Computed values

When a (100) slab of CoNi2 (C2/m) (18.0 Å slab) is calculated with DFT-PBEsol, the work function is 5.21 eV.
When the (11-20) surface of nickeline (NiAs) (P63/mmc) (3.6 Å film) is calculated with DFT-PBE, the work function is 4.62 eV.
We ran rVV10 on a (001) slab of rock-salt HfN (11.4 Å slab) and found that its work function is 2.67 eV. Experimentally, HfN (Fm-3m) has a work function of 3.7 eV.
When the (110) surface of TiNbSi4 (F222) (6.2 Å film) is calculated with DFT-PBE, the work function is 4.31 eV.